Calculated properties

When Hg1 In2 S4 Se2 Sn1 (No. 141) is calculated with r²SCAN+rVV10, the formation energy is -0.55 eV per atom.
We ran HSE on B12 Ce1 In9 O36 Sc2 (No. 143) and found that its computed band gap with SOC is 2.65 eV.